Y2Ni3Si5 (Ibam), r2SCAN structure, axes c < a < b / PBEsol + Boltzmann transport with a constant mean free path (remark: the same calculation in r2SCAN missed its lab check) / ordinary low-field Hall coefficient RH for B ∥ a at 295 K (negative for electrons): 6.70 ×10⁻¹⁰ m³/C / weak-field ordinary Hall coefficient at 295 K with the magnetic field along the b axis: 8.65 ×10⁻¹⁰ m³/C / normal Hall coefficient at 295 K in a weak magnetic field parallel to c (negative for n-type conduction): 9.48 ×10⁻¹⁰ m³/C / direction-averaged ordinary low-field Hall coefficient RH at 295 K (negative for electrons): 8.28 ×10⁻¹⁰ m³/C
amorphous In-Ga-Zn oxide (In:Ga:Zn = 2:2:1), Ga atom (bonded to 5 O; 2.84 Å from the defect) at interstitial H (charge -1; as a hydroxyl; nearest metals Zn at 2.3 Å, Zn at 2.4 Å, Ga at 2.7 Å, Zn at 2.7 Å and Ga at 2.7 Å) / LAK on r2SCAN geometries (remark: such values missed their lab check; a learned potential made the glass; the structure isn't a minimum in HSE06; metals trap two of the electrons, and in HSE06 such forms are almost never as stable as charge +1) / ⁷¹Ga C_Q: 11.1 MHz
gas-phase ligand exchange Nb((CH3)3CN)(N(CH3)2)3 + BH3 → NbH((CH3)3CN)(N(CH3)2)2 + BH2N(CH3)2 / PBE0-D3(BJ)//ωB97X-D3(BJ) (remark: not checked against measurements) / molar reaction enthalpy ΔrH at T = 298 K: -82.7 kJ mol⁻¹
junction between (0001)-oriented hcp Ru and (111)-oriented fcc Rh, the lowest in energy of 3 small samples, listed from the bottom up, strained by up to 0.3%, close-packed rows parallel, with about 25% of the atoms exchanged at random between the two interfacial planes / RPBE (remark: the same calculation in r2SCAN missed its lab check; the mixing is imposed, and needn't be stable) / adhesion energy of Rh on Ru, including the unmixing energy: 4.25 J/m^2
combined attack of HF and H3O⁺ on a Si(CH3)2(NH2)-NHSiH3 cluster representing SiCN with Si–N bond rupture in aqueous medium, associative mechanism, 3 additional explicit waters, preformed etchant complex at 1 mol/L / B3LYP-D4/C-PCM (remark: this method missed its lab check; ωB97M-V's Si-N barriers are far below those from measured etch rates) / increase in Gibbs energy at 25 °C across the pair of points setting the barrier in ωB97M-V: 37.8 kJ mol⁻¹
a bilayer of WSSe (Se-W-S from the bottom) on WSSe (S-W-Se from the bottom) in AbA BcB stacking, sites lettered from the bottom, anions in capitals / optB86b-vdW (remark: not checked against measurements; sensitive to the choice of valence shells) / perpendicular distance between facing atomic planes of neighbouring layers: 3.244 Å
gaseous MnMe(CO)3⁺, sextet, cation of: tricarbonyl(methyl)manganese / ωB97X-D3(BJ) (remark: a ground state's spin is unsure) / charge on the Mn atom from Hirshfeld population analysis (HPA): 0.45 e / total Hirshfeld charge of the methyl group: -0.15 e / Hirshfeld charge on each CO ligand: 0.23 e / Hirshfeld Nα − Nβ for the Mn atom: 4.60 / Hirshfeld spin population on the methyl ligand: 0.13 / Hirshfeld spin population on each CO ligand: 0.09
the reaction CH3CHCHCH2* → CH2CHCHCH2* + H* on Ir(111) / RPBE//rev-vdW-DF2 / Ea from the adsorbed reactant: 0.77 eV
low-density non-crystalline InGaZnO4 (mass density 5.24 g/cm³), O atom (bonded to 2 Ga and 1 Zn; 2.88 Å from the defect) at an O vacancy (charge 0; the missing O was bonded to 1 Ga and 2 Zn; nearest metals Ga at 1.4 Å, Zn at 1.6 Å, Zn at 2.4 Å, Zn at 3.2 Å and In at 3.5 Å) / DFT-r2SCAN (remark: not checked against measurements; a learned potential made the glass; with the core hole its sign may differ) / initial-state O 1s core-level binding energy shift relative to the O average in the defect-free film: -0.05 eV / initial-state O 1s core-level shift (CLS) from the same atom's binding energy in the pristine structure: -0.11 eV
gas-phase ion-pair formation e⁻ + Mo(OMe) → Mo⁺ + OCH3⁻ + e⁻ / PBE0-D3(BJ)//ωB97X-D3(BJ) (remark: not checked against measurements) / thermochemical threshold Eth(0 K): 8.69 eV
the gas-phase silylation Nb(CH3)3Cl2 + SiH4 → Nb(SiH3)(CH3)3Cl + HCl / transition-state theory with Eckart tunneling on CCSD(T)//ωB97X-D3(BJ) (remark: not checked against measurements; its basis overbinds saddles with such heavy atoms, so the barrier is probably too low) / log₁₀ of the second-order rate constant (cm³ molecule⁻¹ s⁻¹) in the infinite-pressure limit at 100 °C: -37.7 / log₁₀ of the second-order rate constant (cm³ molecule⁻¹ s⁻¹) in the infinite-pressure limit at 200 °C: -32.3 / log₁₀ of the second-order rate constant (cm³ molecule⁻¹ s⁻¹) in the infinite-pressure limit at 300 °C: -28.8 / log₁₀ of the second-order rate constant (cm³ molecule⁻¹ s⁻¹) in the infinite-pressure limit at 400 °C: -26.3
Ni adatom on Si-terminated fluorite NiSi2(311), bulk-truncated surface, most stable termination / PBEsol + transition-state theory with r2SCAN vibrations (remark: the same calculation in r2SCAN missed its lab check on pure metals' adatoms; its lowest form is Ni on Si's site plus Si adatom; which defect holds an off-stoichiometry is unsure; a lower path may exist; a lower form of the defect may exist; this ideal face wouldn't be stable in equilibrium) / base-10 logarithm of the surface mass-transport coefficient δD in cm³ s⁻¹ across [0-11] at 100 °C, stoichiometric material: -42.6 / base-10 logarithm of the surface mass-transport coefficient δD in cm³ s⁻¹ across [0-11] at 300 °C, stoichiometric material: -31.4 / base-10 logarithm of the surface mass-transport coefficient δD in cm³ s⁻¹ across [0-11] at 400 °C, stoichiometric material: -28.3
wurtzite AlN with Sc on 33.3% of the cation sites, (0001) film at +2% biaxial strain, one quasi-random Al32Sc16N48 cell, uniform polarization reversal through the layered hexagonal structure / DFT (LDA) (remark: not checked against measurements) / transition-state energy for polarization switching, relative to the initial polar state: 66.2 meV per formula unit / relative energy of the reversed state (initial state = 0, dopants not redistributed): 1.4 meV per formula unit
Si27C18O45H54 supercell representing low-k OSG (SiCOH) with 2 terminal methyls per 3 Si, one He atom, single-cell bottleneck, center-to-nearest-atom distance 1.88 Å in the pristine glass, closest approach 2.03 Å between He and H, evaluated at the transition state / r2SCAN+rVV10 (remark: the glass is a bond-switching model) / highest harmonic eigenfrequency of the guest with the glass immobilised: 370 1/cm / 2nd highest harmonic vibrational wavenumber of the guest in the rigid glass: 190 1/cm
SiO2(101) surface (α-cristobalite) bearing 4.9 OH/nm² as single silanols, reaction O-Hf(NEtMe)3* + glycol → O-Hf(NEtMe)2(OCH2CH2OH)* + HNEtMe (co-reactant's ligand exchange; following O-H* + Hf(NEtMe)4 → O-Hf(NEtMe)3* + HNEtMe; the grafted Hf is bonded to one O and one OH of the surface), lateral cell area of 1.63 nm² / transition-state theory on ωB97M-V//r2SCAN+rVV10 (remark: r2SCAN+rVV10 missed its lab check on barriers) / log10 of the surface reaction rate constant in s⁻¹, starting from the adsorbed state, at 100 °C: 10.5 / log10 of the surface reaction rate constant in s⁻¹, starting from the adsorbed state, at 200 °C: 10.9 / log10 of the surface reaction rate constant in s⁻¹, starting from the adsorbed state, at 300 °C: 11.2 / log10 of the surface reaction rate constant in s⁻¹, starting from the adsorbed state, at 400 °C: 11.4
the aqueous conversion of [Al(H3SiO4)(OH)(H2O)4]⁺ (octahedral, singlet, ligand bound by 1 O, protonated at O ×3) to [Al(H3SiO4)(OH)(H2O)3]⁺ (trigonal bipyramidal, singlet, ligand bound by 1 O, protonated at O ×3), balanced by liquid water; ligand, in any protonation state: silicate / ωB97M-V/SMD//B3LYP-D4 with no outer waters (remark: not checked against measurements) / ΔG⦵ at 25 °C: 4.7 kJ mol⁻¹
reaction Ti(cyclo[CCHCHCHCH])(N(CH3)2)3* → Ti(N(CH3)2)3* + cyclo[CCHCHCHCH]* on N/Ti-terminated TiN(100) / optB88-vdW//rev-vdW-DF2 (remark: this method puts whole depositions too far uphill) / surface reaction energy ΔE, each adsorbate in its own cell: 0.94 eV
ZrN (zirconium(III) nitride) (Fm-3m, No. 225), point defect Sn_N / DFT-r2SCAN / net Bader charge of tin: -1.41 e / local magnetic moment on Sn: 0.0 μB / Ω_rel: 23.3 Å^3 / nearest Sn–Zr separation: 2.55 Å / nearest Sn–N separation: 3.30 Å
an O vacancy near the interface of amorphous SiO2 on amorphous InGaZnO4 (model 2), 0.5 Å into the amorphous InGaZnO4 from interface 2, at a site bonded to 2 In + 1 Si / DFT-HSE06 (remark: one site in one model; one charge is only metastable; the defect moves or rebonds away from this site; not converged with the cell's size; a lower structure may be missing; this method missed its lab check; includes rebonding) / vertical charge transition level above the VBM of amorphous InGaZnO4 (charge +1 → +2): 0.30 eV / mass-weighted displacement ΔQ between charge states +2 and +1: 20.1 amu^½ Å
ZnMe2 adsorbed on Si0.5Ge0.5(100)-(2×1), with one H on each dimer atom, 0.82 intact molecules per nm² / HSE06-D3//r2SCAN+rVV10 (remark: not checked against measurements; one random arrangement of the alloy; at best metastable, as a reacted form is lower in r2SCAN+rVV10) / adsorption energy (negative if bound): -0.51 eV
bare TiN(100) versus amorphous SiO2 with 4.1 OH per nm², initial uptake of tricarbonyl(cycloheptatriene)molybdenum after the inhibitor (dimethylamino)trimethylsilane (100 Pa; a full layer wherever it stays), precursor at 10 Pa / transition-state theory on rev-vdW-DF2//r2SCAN+rVV10 (no better than guessing on published processes) (remark: this method missed its lab check on sticking probabilities; first steps on ideal surfaces, not a film's selectivity; one patch of a glass that a learned potential made; the slab has a lower form; this approach missed its lab check on selectivity; uptake on SiO2 is rough; uptake on TiN(100) may be too high) / decimal log of the ratio of uptake rates on TiN(100) and on SiO2 at 150 °C: 26.8
single Zn-for-Mo substitution 4.1 Å under the terminating Si plane of Mo3Si(110) / rev-vdW-DF2 / vertical position of Zn above the clean surface's outermost atoms: -4.09 Å / off-centre displacement of the zinc atom: 0.04 Å / shortest Zn–Mo distance: 2.49 Å / shortest Zn–Si distance: 2.69 Å / Bader effective charge of Zn: 0.11 e / largest host-lattice atomic displacement u_max: 0.04 Å
GaN(10-10) surface with every top-layer Ga capped by one NH2 and every top-layer N capped by one H, reaction N-GaMe2* + NH3 → N-GaMe(NH2)* + CH4 (co-reactant's ligand exchange; following N-H* + GaMe3 → N-GaMe2* + CH4; the grafted Ga is bonded to one N and one NH2 of the surface), lateral cell area of 0.99 nm² / transition-state theory on r2SCAN+rVV10 (remark: this method missed its lab check on barriers) / log10 of the gas-surface reaction rate in s⁻¹ per free site at a reactant gas pressure of 1 Torr and 100 °C: -17.0 / log10 of the gas-surface reaction rate in s⁻¹ per free site at a reactant gas pressure of 1 Torr and 200 °C: -12.6 / log10 of the gas-surface reaction rate in s⁻¹ per free site at a reactant gas pressure of 1 Torr and 300 °C: -9.7 / log10 of the gas-surface reaction rate in s⁻¹ per free site at a reactant gas pressure of 1 Torr and 400 °C: -7.7 / log10 of the surface reaction rate constant in s⁻¹, starting from the adsorbed state, at 100 °C: -12.6 / log10 of the surface reaction rate constant in s⁻¹, starting from the adsorbed state, at 200 °C: -7.1
one strontium atom on a free-standing, defect-free hexagonal BN monolayer / HSE06+rVV10 on r2SCAN+rVV10 geometries (remark: the same calculation in r2SCAN+rVV10 missed its lab check) / −ΔE_ads at the most stable site, relative to the free atom: 0.24 eV / relative energy of the permeation transition state (reference: isolated atom): 9.50 eV